Computed values

Calculations on a (110)-oriented surface of L10 PtFe (t_film = 3.8 Å) with GGA-PBEsol yield an average nearest-neighbor distance ⟨d_NN⟩ of 2.560 angstrom, a distance between the top and bottom atomic planes of the slab of 1.870 angstrom and a minimum atomic pair distance r_min of 2.544 angstrom.